DFT results

crystal & space group & system & method & remark & result \\
\hline
BaIrRhCu & R3m, no. 160 & - & r2SCAN meta-GGA & without LO-TO splitting & highest-frequency Γ mode without LO–TO splitting 221 1/cm \\
CuTeSeCl & P2$_1$/c, no. 14 & freestanding sheet, 1 ML & rVV10 & - & calculated lowest direct band-gap energy E$_{dir}$ 1.068 eV \\